DFT results

PtNi6 in C2/m, (100) surface, 10.0 Å film by PBEsol => average DOS within approximately ±0.2 eV of the Fermi level 1.682 states/eV per atom, spin polarization around the Fermi energy -74.12 %, maximum spin magnetic moment on a single atom 0.744 μ_B
Si9C in Imm2, No. 44, (100) face, 7.3 Å thick layer by PBEsol => surface energy γ 1.40 J/m2
ordered PtGe0.5Si0.5 in Pmn21, No. 31, (100) face, 3.6 Å thick layer by LDA => average DOS within approximately ±0.2 eV of the Fermi level 0.585 states/eV per atom
GeBi3SbTe7 in P3m1, No. 156, point defect O(i) (q = 0), periodic cell with 36 atoms by rev-vdW-DF2 => computed largest E_g near the Fermi energy 0.426 eV, computed occupied-unoccupied gap 0.426 eV
HfZrTi2N4 in P-1, No. 2, point defect Bi(Ti), 1/8 substitution by r²SCAN => ΔE_sub 8.40 eV
GaAl2N3 in P3m1, (11-20) surface, 9.4 Å film by HSE06@PBE => electron affinity 3.07 eV
Ir3CuCo2Al6 in P-3m1, No. 164 by MACE-MPA-0 (machine-learned potential) => ΔH_f -0.72 eV per atom
PbGeCTe in P3m1, No. 156, freestanding sheet, number of layers: 3 by rev-vdW-DF2 => energy of cleavage 0.52 J/m2
CrF3 in R-3c, No. 167, (10-10) face, 7.1 Å thick layer by r²SCAN (remark: doubtful: it includes the strain energy of another functional's geometry) => surface energy γ 1.42 J/m2
α-quartz SiO2 in P3121, (0001) surface, 12.7 Å film by r²SCAN => electron affinity 4.34 eV [lab value: SiO2 (phase not stated): electron affinity = 0.9 eV]
FeSi-type RuSi in P213, No. 198 by PET-MAD-S 1.6+D3(BJ) (machine-learned potential) => volume 12.9 Å³/atom
rock salt ZrN in Fm-3m, No. 225 by LDA => average DOS within approximately ±0.2 eV of the Fermi level 0.321 states/eV per atom, average band velocity magnitude at E_F 10.54 10⁵ m/s
4H-ZnS, point defect Vac(S) (q = 0) (site 2 of 2), (0001) biaxial strain ε = +1.6%, 32-atom cell, Zn-rich limit by PET-OMat-S (machine-learned potential) => energy of formation 1.98 eV
C15 ZrMo2 in Fd-3m, Hf substituting for Zr, 1 in 8 by PBEsol => average DOS within approximately ±0.4 eV of the Fermi level 0.620 states/eV per atom
face-centered cubic Ni by PBEsol => average DOS within approximately ±0.2 eV of the Fermi level 1.629 states/eV per atom, average band velocity magnitude at E_F 2.920 10⁵ m/s, spin polarization around the Fermi energy -79.16 %, maximum spin magnetic moment on a single atom 0.675 μ_B [lab value: ordered moment = 0.6 μB (fcc, for Ni, 0 K, neutron diffraction)]
ordered Ge0.5Si2.5N4 in I-4, No. 82 by HSE06@PBE => computed largest E_g near the Fermi energy 5.174 eV, computed occupied-unoccupied gap 5.174 eV
tetragonal FeTe in P4/nmm, No. 129 by r²SCAN => average DOS within approximately ±0.4 eV of the Fermi level 0.641 states/eV per atom, spin polarization around the Fermi energy 1.18 %, maximum spin magnetic moment on a single atom 2.715 μ_B [lab value: ordered moment = 2 μB (for Fe)]
fluorite-type CoSi2, point defect Ge(Si), 1/16 substitution by PBE => ΔE_sub 0.73 eV
In2AlAs3 in I-4m2, No. 119, (100) face, 6.4 Å thick layer by LDA => computed direct gap E_g,dir 0.790 eV
ordered Ge1.5Si1.5N4 in Cc, No. 9, point defect S(N) (site 4 of 8), 1/16 substitution by PBE => a-axis length 8.282 Å, b 14.37 Å, c-axis length 5.847 Å, mean dopant-site bond length (CN = 3) 2.207 Å, relative change in mean atomic volume 6.143 %
BiSbSTe2 in R3m, sheet, 1 layer by HSE06 => computed E_g 1.25 eV
Na3Ag2Cl5 in Immm, No. 71, point defect Na(i) (q = 0), supercell size: 30 atoms, reference: pure elements by r²SCAN => energy of formation 0.01 eV
AlInO3 in R3c, (11-20) surface, 5.2 Å film by PBE => surface energy γ 1.08 J/m2
Pb2O3 in Cmcm, No. 63, (010) face, 22.2 Å thick layer by PBEsol => electron affinity 4.20 eV